Calculated properties

With PBE0-D3(BJ)//ωB97X-D3(BJ), we obtain for the gas-phase ion-pair formation e⁻ + SH(NMe2) → SH⁻ + NMe2⁺ (rearranged) + e⁻ (remark: not checked against measurements) an Eth (thermochemical, 0 K) of 6.13 eV.
Calculations on one Ni adatom on the Ir(111) surface biaxially compressed by 1.5% with r2SCAN+rVV10 yield a nearest-neighbor Ir distance at the saddle point of the minimum-barrier hop of 2.36 Å, an adatom height at the transition state of the easiest hop, relative to the clean surface's outermost atom of 1.93 Å, a Bader charge at the saddle point of the lowest-barrier hop of 0.36 e and an absolute value of the Hirshfeld-projected spin moment on the adatom, easiest-hop TS of 0.96 μB.
Calculations on Pca2₁ HfO₂ with 6.25% Sr on cation sites, compensated by vacancies on 3.12% of O sites ((111) film, -2% biaxial strain, Hf₃₀Sr₂O₆₂ SQS cell, homogeneous polarization switching with polar and spacer layers interchanged) with r²SCAN (remark: the same calculation in r2SCAN+rVV10 missed its lab check; real films switch at far lower fields) yield a forward intrinsic coercive field (maximum-slope estimate from the switching path) of 7.4 MV/cm and an intrinsic Ec from the steepest slope of the path (backward) of 4.2 MV/cm.
Calculations on O-site C with added F close to the a-SiO₂/a-InGaZnO₄ interface (1.7 Å deep in a-InGaZnO₄, measured from interface 1) with HSE06 (remark: one site in one model; includes a wider rearrangement of the stack; an unsure charge correction; its depth differs with its charge; not checked against measurements) yield a passivation reaction energy referenced to F₂ molecules, with the Fermi level at mid-gap of amorphous InGaZnO₄ (negative = exothermic) of -1.56 eV and a reaction energy of passivation by HF with release of 1/2 H₂, Fermi level at midgap of amorphous InGaZnO₄ (negative = exothermic) of 1.34 eV.
Calculations on a hydroxyl's O at interstitial H (charge +1) in amorphous In-Ga oxide (In:Ga = 1:2) with r2SCAN with a full core hole (remark: such values missed their lab check; a learned potential made the glass; some sites aren't minima in HSE06; some sites include a lasting rearrangement of the glass) yield an O K-edge absorption onset shift relative to the same atom without the defect, maximum over 32 sites of 2.80 eV, a 1σ(ΔE_onset) for O K-edge absorption over 32 sites of 0.45 eV, a mean change in the O K-edge absorption threshold of each atom on introducing the defect, over the 7 O atoms bonded to 2 Ga of 1.83 eV, an O K-edge XAS onset shift vs. the same atom without the defect (mean of the 7 sites with 2 In and 1 Ga nearest neighbors) of 1.82 eV, an O K-edge XAS onset shift vs. the same atom without the defect (mean of the 10 sites with 1 In and 1 Ga nearest neighbors) of 1.69 eV and an O K-edge XAS onset shift vs. the same atom without the defect (mean of the 4 sites with 1 In and 2 Ga nearest neighbors) of 1.76 eV.
Calculations on the Co(iPr-amd)2 plus O₃ thermal ALD route to Co on Co(0001), precursor dosed first (doses: 10 Pa for 2 s then 100 Pa for 10 s, with 5 s purges, iPr-amd: N,N'-diisopropylacetamidinate) with a mean-field microkinetic model on optB88-vdW//rev-vdW-DF2 (worse than guessing on published processes) (remark: this model missed its lab check; the growth of metal is probably false, as such processes give oxides; the precursor already loosens a ligand as it lands; the model has no sink for the precursor's carbon, so any that stays limits growth; saturation is unsure, as dense layers rebuild the surface) yield an onset temperature of the ALD window in a scan from 50 to 400 °C of 350 °C.
Calculations on the point defect Fᵢ in baddeleyite-type HfO₂ (defects of charge -1 at 1×10²⁰ cm⁻³, no scattering by free electrons or holes, mean over crystal directions) with r2SCAN + T-matrix and Boltzmann transport (remark: this method missed its lab check on dopants that give free carriers; the defect's scattering is probably a little low; the host's anharmonic force constants fit less well than usual) yield a suppression of the phonon thermal conductivity at 300 K of 20 % and a defect contribution to the thermal resistivity at 300 K of 19 m K/kW.
Calculations on the reaction TiCl3* → TiCl2* + Cl* (further dissociation; following TiCl4 → TiCl3* + Cl*; the grafted Ti is bonded to four W of the surface) on W(110) surface, no adsorbates or surface termination groups (cell cross-section 1.13 nm² parallel to the surface) with RPBE//r2SCAN+rVV10 (remark: not checked against measurements; no saddle was found; the starting surface has a lower form) yield an energetic span of the reaction path (largest rise from any state to a later one) of 0.18 eV.
Calculations on an O atom (bonded to 1 N at 1.31 Å and 2 In at 2.26 to 2.34 Å; bonded to the added N; 1.7 Å into the amorphous In2O3 from the interface) at an O vacancy with 2 N in place of 2 O beside it (charge +5; spin moment 1 μB; 0.7 Å into the amorphous In2O3 from the interface) in a stack of all-amorphous HfO₂-on-In₂O₃ stack with r2SCAN ΔSCF on HSE06 geometries (remark: atoms' shifts narrowly missed their lab check; one small model of the interface; the mean of any spin-split line; includes a wider rearrangement of the stack; an unsure alignment; atoms move off their sites; the defect has rebonded away from its first site) yield an O 1s XPS peak shift toward higher binding energy from the average position inside the amorphous In₂O₃ before the defect is introduced of 2.32 eV.
Calculations on an ordered monolayer of the amine C10H6F17N (R-NH2 → RNH2*, R = 1H,1H,2H,2H-perfluorodecyl) on bare rutile GeO2(110) (2.24 molecules per nm², 2 per cell) with rev-vdW-DF2 (remark: sensitive to the slab's thickness) yield a number of gauche dihedrals in the tail chains of 0 per cell, a ⟨N_bonds⟩ (molecule–surface) of 1 per molecule and a mean d(N_mol–Ge_surf) of 2.10 Å.
With HSE06 (partly with r2SCAN force constants) + T-matrix and Boltzmann transport, we obtain for interstitial Al in BN (F-43m) (charge +1, no free-carrier scattering, 1e20 defects/cm³) (remark: the same calculation in r2SCAN missed its lab check on dopants that give free carriers; the defect's scattering is probably a little low; from a small supercell, whose images affect the defect strongly) a suppression of the phonon thermal conductivity at 300 K of 74 % and a defect contribution to the thermal resistivity at 300 K of 3.1 m K/kW.
With r2SCAN with half a core hole, we obtain for an O atom (neighbours Zn at 1.96 Å (which has 4 O), Zn at 2.00 Å (4 O), Zn at 2.12 Å (5 O), In at 2.23 Å (6 O)) in amorphous In-Zn oxide (In:Zn = 1:2) (defect-free, quenched sample 4, 1 eV broadening, energy scale calibrated to ZnO's measured peak) (remark: such values missed their lab check; a learned potential made the glass) an O K-edge onset energy (σ = 0.25 Mb) of 531.87 eV, an intensity-weighted mean energy of the O K-edge absorption (528–548 eV) of 538.43 eV, an energy of the 1st of 2 peaks in the oxygen K-edge X-ray absorption spectrum of 534.0 eV and an O K-edge photoabsorption peak location (no. 2 of 2) of 537.7 eV.